Q: What does r2SCAN meta-GGA give for a neutral Pd-on-Ga antisite (4-fold site) in BaPtPd2Ga4 (R-3m) (32-atom cell)?
A: The mean outward shift of the defect site's first shell of neighbours is 0.158 Å and the largest shift of a host atom is 0.224 Å.

Task: estimate the r2SCAN meta-GGA result for a neutral Pd-on-Pt antisite in SnPdPtRh (#47) (simulation box of 32 atoms).
Answer: mean outward shift of the defect site's first shell of neighbours -0.001 Å and largest shift of a host atom 0.013 Å

Task: estimate the r2SCAN meta-GGA result for a neutral vacancy on the Au sublattice (next to 8 Au, 4 Hf and 2 Zr) in Au<sub>2</sub>ZrHf (#99) (simulation box of 32 atoms).
Answer: mean outward shift of the defect site's first shell of neighbours -0.030 Å and largest shift of a host atom 0.048 Å

Q: What does r2SCAN meta-GGA give for a neutral vacancy on the Pd sublattice in PdMg<sub>11</sub>Ca (#12) (simulation box of 52 atoms)?
A: The mean outward shift of the defect site's first shell of neighbours is 0.068 Å and the largest shift of a host atom is 0.167 Å.

Task: estimate the r2SCAN meta-GGA result for a neutral Ba vacancy in BaAg3Te3 (R-3) (28-atom cell).
Answer: mean outward shift of the defect site's first shell of neighbours -0.070 Å and largest shift of a host atom 0.147 Å

Q: What does r2SCAN meta-GGA give for a neutral vacancy on the Cu sublattice in Al<sub>3</sub>Cu<sub>2</sub>NiIr<sub>2</sub> (#35) (simulation box of 32 atoms)?
A: The mean outward shift of the defect site's first shell of neighbours is -0.041 Å and the largest shift of a host atom is 0.201 Å.

Q: What does r2SCAN meta-GGA give for a neutral Ta-on-Zn antisite in ZnMoTa<sub>2</sub> (#123) (simulation box of 32 atoms)?
A: The mean outward shift of the defect site's first shell of neighbours is 0.010 Å and the largest shift of a host atom is 0.111 Å.

Task: estimate the r2SCAN meta-GGA result for a neutral Cd vacancy (site 4 of 8) in Cd8Se5Te3 (Pm) (32-atom cell).
Answer: mean outward shift of the defect site's first shell of neighbours -0.222 Å and largest shift of a host atom 0.313 Å

Task: estimate the r2SCAN meta-GGA result for a neutral Pt-on-Fe antisite (next to 8 Co) in Fe5Co7Pt2 (C2/m) (28-atom cell).
Answer: mean outward shift of the defect site's first shell of neighbours 0.093 Å and largest shift of a host atom 0.139 Å

Task: estimate the GGA-PBEsol result for a neutral Fe-on-B antisite (site 1 of 2) in Fe2B2O5 (P-1) (36-atom cell).
Answer: mean outward shift of the defect site's first shell of neighbours 0.329 Å and largest shift of a host atom 0.930 Å

Task: estimate the r2SCAN meta-GGA result for a neutral vacancy on the Cu sublattice (3-fold site) in Cu<sub>4</sub>Sr<sub>3</sub>As<sub>4</sub> (#164) (simulation box of 33 atoms).
Answer: mean outward shift of the defect site's first shell of neighbours 0.049 Å and largest shift of a host atom 0.107 Å

Q: What does r2SCAN meta-GGA give for a neutral vacancy on the Mg sublattice in ZnRh<sub>2</sub>Y<sub>3</sub>Mg<sub>3</sub> (#157) (simulation box of 27 atoms)?
A: The mean outward shift of the defect site's first shell of neighbours is -0.261 Å and the largest shift of a host atom is 2.626 Å.

Q: What does r2SCAN meta-GGA give for a neutral Sc vacancy in MgSc3O (Pm-3m) (40-atom cell)?
A: The mean outward shift of the defect site's first shell of neighbours is 0.130 Å and the largest shift of a host atom is 0.130 Å.

Q: What does r2SCAN meta-GGA give for a neutral Ag-on-Pt antisite (site 3 of 3) in Zn<sub>4</sub>AgPt<sub>5</sub> (#123) (simulation box of 40 atoms)?
A: The mean outward shift of the defect site's first shell of neighbours is 0.022 Å and the largest shift of a host atom is 0.064 Å.

Task: estimate the r2SCAN meta-GGA result for a neutral vacancy on the Si sublattice (site 3 of 3) in Sn<sub>2</sub>GeSi (#8) (simulation box of 24 atoms).
Answer: mean outward shift of the defect site's first shell of neighbours -0.253 Å and largest shift of a host atom 0.495 Å

Q: What does r2SCAN meta-GGA give for a neutral Cu-on-Ag antisite in AgCu5 (P4/mmm) (54-atom cell)?
A: The mean outward shift of the defect site's first shell of neighbours is -0.051 Å and the largest shift of a host atom is 0.052 Å.